Calculated properties

- amorphous InGaZnO4 generated with a cooling rate of 270 K/ps, In atom (bonded to 5 O; to 6 O without the defect; 2.35 Å from the defect) at an O vacancy holding one H (charge +1; as H on metal; the missing O was bonded to 2 In and 1 Zn; nearest metals Zn at 1.9 Å, In at 2.1 Å, In at 2.3 Å, Ga at 3.2 Å and Ga at 3.3 Å): r²SCAN (remark: not checked against measurements; a learned potential made the glass; without the cell's charged background, about 0.2 eV higher per unit of positive charge; with the core hole its sign may differ) initial-state In 1s binding-energy shift (relative to its element's mean in the defect-free film) 0.04 eV, initial-state In 1s binding-energy shift (relative to the same atom without the defect) 0.71 eV